Simulation summary

the step in which adsorbed CH2CHCCH and adsorbed O react to give adsorbed CHCHCCH and adsorbed OH on Ru(10-15) was studied in optB88-vdW//rev-vdW-DF2 (remark: the same calculation in rev-vdW-DF2 missed its lab check), where its E_TS − E_IS, with the reactants adsorbed separately as the initial state equals 1.48 eV.